Calculations on diethylzinc adsorbed on a full inhibitor layer of aniline (bound by aniline + OH* → C6H6N* + H2O; 4.2 per nm²) on a-HfO2 with a surface OH coverage of 6.7 per nm² (surface cell area 1.19 nm², p = 10 Pa) with transition-state theory on optB88-vdW//r2SCAN+rVV10 (remark: not checked against measurements; one patch of a glass that a learned potential made; with estimated vibrations) yield a log10 of the equilibrium fractional coverage by the intact molecule, ignoring reactions (250 °C) of -7.2.
Calculations on (1-ethyl-1,4-cyclohexadiene)(ethylbenzene)ruthenium adsorbed on amorphous Al2O3 with no terminating surface groups (supercell area of 1.11 nm²) with transition-state theory on optB88-vdW//r2SCAN+rVV10 (remark: not checked against measurements; crowded by its periodic images; includes a rearrangement of the surface; one patch of a glass that a learned potential made) yield a Arrhenius activation energy of molecular desorption (250 °C) of 1.94 eV, a log10 of the rate constant of molecular desorption in s⁻¹ (150 °C) of -4.2, a log10 of the rate constant of molecular desorption in s⁻¹ (250 °C) of 0.2, a log10 of the rate constant of molecular desorption in s⁻¹ (350 °C) of 3.2 and a log10 of the rate constant of molecular desorption in s⁻¹ (450 °C) of 5.4.
With transition-state theory on HSE06-D3(BJ)//r2SCAN+rVV10, we obtain for methoxo(methyl)bis(methylcyclopentadienyl)hafnium adsorbed on fluorine-functionalized amorphous SiO2 at a coverage of 4.1 F/nm² (supercell area of 1.45 nm²) (remark: not checked against measurements; one patch of a glass that a learned potential made; the adsorbed molecule has a nearly broken bond; the slab has a lower form) a log10 of the rate constant of molecular desorption in s⁻¹ (150 °C) of 12.1.
With rev-vdW-DF2//r2SCAN+rVV10, we obtain for the reaction Ta(NtBu)(NMe2)3 → Ta(NtBu)(NMe2)2* + NMe2* (Ta(NtBu)(NMe2)3 = (tert-butylimido)tris(dimethylamido)tantalum) at a full inhibitor layer of butanethiol (bound by BuSH → C4H9S* + ½ H2; 6.1 per nm²), less one molecule per cell, on bare W(110) (1.48 nm² cell) (remark: not checked against measurements; from a constrained structure, not a true saddle; the reference layer relaxed to a lower form) a transition-state energy (relative to the separated reactants) of 5.72 eV, an activation barrier (from the adsorbed state) of 6.35 eV and a shift of the transition-state energy by the inhibitor (inhibited less uninhibited surface, each at its best site) of 9.44 eV.